Simulation summary

Formula, Space group, Case, Theory, Energy required to separate the solid into free neutral atoms [eV per atom]
Cu2MnIn, Fm-3m, on the r2SCAN structure, RPA, 2.92